With r2SCAN+U, we obtain for Cu₂NiSiO₅ (C2/m) a density of 4.82 g/cm³ and an energy above competing phases of 38 meV/atom.